Simulation summary

According to LAK on r2SCAN geometries, a Zn atom (neighbours O at 1.91, 2.00 and 2.02 Å; nearest metal Ga at 2.70 Å; 3.17 Å from the defect) at an O vacancy holding one H (charge 0; as H on metal; the missing O was bonded to 2 Ga and 1 Zn; nearest metals Ga at 1.8 Å, Zn at 2.0 Å, Ga at 2.4 Å, Ga at 2.6 Å and Zn at 3.2 Å) in Ga-Zn-O in the amorphous phase (Ga:Zn at. ratio 2:1) (remark: a learned potential made the glass; it may ionize in a larger cell; this form is never the stable one in HSE06) has a s-channel spin population in the atom's projector augmented-wave sphere of 0.033 electrons, a p-electron spin moment of the atom within its PAW sphere of 0.041 electrons and a d contribution to the atomic spin moment inside the PAW sphere of 0.019 electrons.